First-principles data

| Formula | Symmetry | Case | Method | Remark | Result |
|---|---|---|---|---|---|
| (112̄0) Mn₃N surface | No. 187 | 6.4 Å film | HSE06 | - | calculated electronic band gap 0.00 eV |
| BaSr₃Ir₂O₉ | No. 164 | - | r²SCAN | - | DOS near EF (about ±0.4 eV) 0.283 states/eV per atom; spin polarization around the Fermi energy -87.52 %; highest spin moment of any atom 1.157 μB |
| La₆RuSn₂ | No. 189 | - | r²SCAN | - | cell parameter a 8.445 Å; lattice parameter c 4.562 Å; crystallographic density Dx 6.906 g/cc; average nearest-neighbor distance 3.204 Å; shortest nearest-neighbor distance 2.974 Å |
| CaLaInSn | No. 216 | neutral Sn self-interstitial, 32-atom cell, from the pure elements | PBEsol | doubtful | formation energy 1.15 eV |
| (112̄0) CsYMnBr₆ surface | No. 149 | 10.5 Å film | HSE06 | - | net spin moment 0.56 μB per atom |
| MgSn2ZnO4 | Pm | - | r2SCAN+D3(BJ) | - | cell parameter a 4.094 Å; b 4.028 Å; lattice parameter c 6.917 Å |
| (001) Pd₃AuZn surface | No. 15 | 9.0 Å film | SevenNet-0 (machine-learned potential) | - | E_surf 1.12 J m-2 |
| Ti₂WNi | No. 225 | neutral vacant Ti site, 32-atom cell | SG4 | - | DOS near EF (about ±0.4 eV) 0.907 states/eV per atom |
| Ti₄CuAl₅ | No. 156 | Cd substituting for Al (site 4 of 5), 1 in 20 | LDA | - | DOS near EF (about ±0.4 eV) 0.819 states/eV per atom |
| MgZr₄InC₂ | No. 187 | - | r²SCAN | - | cell parameter a 3.346 Å; lattice parameter c 15.49 Å |
| NiAgCu₂In₂ | No. 156 | - | HSE06 | doubtful: it includes the strain energy of another functional's geometry | formation energy per atom -0.06 eV per atom |
| SrNiSn₃ | No. 107 | K substituting for Sr, 1 in 5 | PET-OMAD-S (machine-learned potential) | - | substitution energy E_sub 1.25 eV |